Computed values

[optPBE-vdW] AgAl4 (R-3m), on the lattice of CoAl4: D(E) averaged from about 0.2 eV below to about 0.2 eV above EF = 0.321 states/eV per atom
[AM05] TaNbGe2Si2 (C2/m): D(E) averaged from about 0.2 eV below to about 0.2 eV above EF = 0.291 states/eV per atom
[LDA] LiCu6Ge (P-6m2): D(E) averaged from about 0.2 eV below to about 0.2 eV above EF = 0.279 states/eV per atom
[MS2] Hf2GaZn3 (R-3m): D(E) averaged from about 0.2 eV below to about 0.2 eV above EF = 0.801 states/eV per atom
[LDA] LuWO4 (Cmmm) (remark: doubtful: a missing or small moment may come from starting with too little spin, or none): D(E) averaged from about 0.2 eV below to about 0.2 eV above EF = 0.491 states/eV per atom
[HSE06] MgLaIr2Ge2 (P-3m1): D(E) averaged from about 0.2 eV below to about 0.2 eV above EF = 0.378 states/eV per atom
[r2SCAN] MgPdZn (Amm2): D(E) averaged from about 0.2 eV below to about 0.2 eV above EF = 0.246 states/eV per atom, ħω_p (directional average) = 6.143 eV, orientation-averaged ρλ product = 12.85 10⁻¹⁶ Ω m²
[PBEsol] RaAu2Cl6 (Immm): D(E) averaged from about 0.2 eV below to about 0.2 eV above EF = 0.144 states/eV per atom
[WC] ScRuCo2C (P4/mmm), +2% biaxial strain in the (001) plane: D(E) averaged from about 0.2 eV below to about 0.2 eV above EF = 0.428 states/eV per atom, degree of spin polarisation around EF = -48.40 %, maximum spin magnetic moment on a single atom = 0.574 μ_B
[r2SCAN] HfTi3Zn2 (P4mm), lattice fixed to that of HfTi3Cu2: D(E) averaged from about 0.2 eV below to about 0.2 eV above EF = 0.862 states/eV per atom, ħω_p (directional average) = 3.955 eV, ħω_p,ab = 4.192 eV, ωp ∥ c = 3.434 eV, orientation-averaged ρλ product = 10.84 10⁻¹⁶ Ω m², bulk resistivity × MFP, basal plane = 9.661 10⁻¹⁶ Ω m²
[MS-B86bl] YSc3Zn4 (P4/mmm): D(E) averaged from about 0.2 eV below to about 0.2 eV above EF = 0.875 states/eV per atom
[HSE06] fcc Ir (Fm-3m), ε = -2.25% along [111], all other strain components zero: D(E) averaged from about 0.2 eV below to about 0.2 eV above EF = 0.695 states/eV per atom, mean carrier speed at the Fermi energy = 9.810 10⁵ m/s
[HSE06] CdBi2SiN4 (I-42m), under an applied pressure of 10 GPa: D(E) averaged from about 0.2 eV below to about 0.2 eV above EF = 0.051 states/eV per atom
[HSE06] Ti2TaN3 (Immm): D(E) averaged from about 0.2 eV below to about 0.2 eV above EF = 0.347 states/eV per atom
[PBEsol] Mg2RuGa3 (R-3m), -3% biaxial (0001) strain at constant perpendicular cell length: D(E) averaged from about 0.2 eV below to about 0.2 eV above EF = 0.359 states/eV per atom, strain-induced change in total energy = 21.70 meV/atom, direction-averaged in-plane stress σip (positive for tension) = -7.691 GPa
[N12] MgTi2W (P4/mmm): D(E) averaged from about 0.2 eV below to about 0.2 eV above EF = 1.087 states/eV per atom, mean carrier speed at the Fermi energy = 2.512 10⁵ m/s, isotropic shear modulus μ (Hill approximation) = 43.59 GPa, Young's modulus (Voigt–Reuss–Hill average) = 114.3 GPa, C11 = 207.8 GPa, C12 = 93.70 GPa
[r2SCAN] ThCr2Si2-type SrRh2As2, ε = +3.6% along [001], all other strain components zero: D(E) averaged from about 0.2 eV below to about 0.2 eV above EF = 0.612 states/eV per atom, strain-induced change in total energy = 6.851 meV/atom, uniaxial stress σ (positive in tension) = 3.035 GPa
[r2SCAN] SrAu2Sn2 (I4/mmm): D(E) averaged from about 0.2 eV below to about 0.2 eV above EF = 0.399 states/eV per atom, ħω_p (directional average) = 6.143 eV, ħω_p,ab = 6.678 eV, ωp ∥ c = 4.899 eV, orientation-averaged ρλ product = 12.80 10⁻¹⁶ Ω m², bulk resistivity × MFP, basal plane = 10.92 10⁻¹⁶ Ω m²
[MS-B86bl] CuHfP2 (P4/nmm) (remark: doubtful: the average over energy may be far from the value at the Fermi level itself, and can even change the other way): D(E) averaged from about 0.2 eV below to about 0.2 eV above EF = 0.294 states/eV per atom
[r2SCAN] PdPt5 (C2/m): D(E) averaged from about 0.2 eV below to about 0.2 eV above EF = 1.706 states/eV per atom
[AM05] Ti4C2AsSe (P-6m2): D(E) averaged from about 0.2 eV below to about 0.2 eV above EF = 0.454 states/eV per atom
[AM05] YTi2Ga4 (I4/mmm) (remark: doubtful: the average over energy may be far from the value at the Fermi level itself, and can even change the other way): D(E) averaged from about 0.2 eV below to about 0.2 eV above EF = 0.806 states/eV per atom
[mBEEF] YPt2In (Fm-3m), on the lattice of ScPt2In: D(E) averaged from about 0.2 eV below to about 0.2 eV above EF = 0.392 states/eV per atom, mean carrier speed at the Fermi energy = 8.761 10⁵ m/s
[rMS-RPBEl] Cs2AuCdI (P4/nmm), under an applied pressure of 2 GPa: D(E) averaged from about 0.2 eV below to about 0.2 eV above EF = 0.279 states/eV per atom